Simulation summary

free-standing HfO2 slab (parent phase: tetragonal P42/nmc, orientation: (101), cation layers: 5), indices for (a, b, c) = (3.6, 3.6, 5.2) Å, 3 H2O(ads) per 45 Å² on each side by PBEsol on r²SCAN+rVV10 geometries (remark: the same calculation in r2SCAN+rVV10 missed its lab check; the bare film is only metastable; it may have no barrier to the lower form; only metastable) => energy change from the bare film (per H2O taken up, negative if favorable) -1.234 eV
a free-standing (101) film of 5 cation layers cut from tetragonal (P42/nmc) Hf0.5Zr0.5O2, indexed on a 3.6 × 3.6 × 5.2 Å cell, Hf and Zr in alternate planes, with 1 × (3 O replaced by 2 N) on each face per 45 Å² cell by one-shot HSE06 on r²SCAN+rVV10 orbitals and geometries (remark: not checked against measurements; the bare film is only metastable; it may have no barrier to the lower form; only metastable) => energy change from the bare film (per 3 O replaced by 2 N, taking up NH3 and giving off H2O, negative if favorable) 4.468 eV, change in ionisation energy from the bare film (from the bulk band edge, mean of both faces) -0.36 eV
a free-standing (001) film of 6 cation layers cut from tetragonal (P42/nmc) ZrO2, indexed on a 3.6 × 3.6 × 5.2 Å cell, with 2 × (O added as a peroxide) on each face per 26 Å² cell by one-shot HSE06 on r²SCAN+rVV10 orbitals and geometries (remark: not checked against measurements; the bare film is only metastable) => energy change from the bare film (per O added as a peroxide, taking up O2, negative if favorable) 0.585 eV, change in ionisation energy from the bare film (from the bulk band edge, mean of both faces) 0.22 eV